{"compound": "BaCaPt2Zn2", "space_group": "No. 164", "method": "r²SCAN", "density of states at the Fermi energy including spin-orbit interaction [per eV per atom]": 0.35}
{"compound": "K2AcNp3O12", "space_group": "No. 166", "method": "r²SCAN", "density of states at the Fermi energy including spin-orbit interaction [per eV per atom]": 0.71}
{"compound": "Ir4Zn3Si", "space_group": "No. 139", "method": "r²SCAN", "density of states at the Fermi energy including spin-orbit interaction [per eV per atom]": 0.24, "cohesive energy including spin-orbit coupling [eV/atom]": 4.70}
{"compound": "Ta3RuPt2", "space_group": "No. 51", "method": "r²SCAN", "density of states at the Fermi energy including spin-orbit interaction [per eV per atom]": 0.83, "cohesive energy including spin-orbit coupling [eV/atom]": 7.02}
{"compound": "PdIrTe6", "space_group": "No. 148", "method": "r2SCAN+rVV10", "density of states at the Fermi energy including spin-orbit interaction [per eV per atom]": 0.48}
{"compound": "VPt12Zn3", "space_group": "No. 123", "method": "r²SCAN", "density of states at the Fermi energy including spin-orbit interaction [per eV per atom]": 0.85, "cohesive energy including spin-orbit coupling [eV/atom]": 4.83}
{"compound": "NbSbTe4", "space_group": "No. 36", "method": "r2SCAN+rVV10", "density of states at the Fermi energy including spin-orbit interaction [per eV per atom]": 0.23}
{"compound": "ScHfAu4", "space_group": "No. 123", "method": "r²SCAN", "density of states at the Fermi energy including spin-orbit interaction [per eV per atom]": 0.21}
{"compound": "Hf2Ni2Rh4C", "space_group": "No. 139", "method": "r²SCAN", "density of states at the Fermi energy including spin-orbit interaction [per eV per atom]": 0.02, "cohesive energy including spin-orbit coupling [eV/atom]": 6.20}
{"compound": "YFe4Sb12", "space_group": "No. 204", "method": "r²SCAN", "density of states at the Fermi energy including spin-orbit interaction [per eV per atom]": 0.22}
{"compound": "LaNiIr2", "space_group": "R-3m", "method": "r²SCAN", "density of states at the Fermi energy including spin-orbit interaction [per eV per atom]": 0.66, "cohesive energy including spin-orbit coupling [eV/atom]": 5.89}
{"compound": "Hg2(HF2)F4", "space_group": "No. 12", "method": "r²SCAN", "density of states at the Fermi energy including spin-orbit interaction [per eV per atom]": 0.28}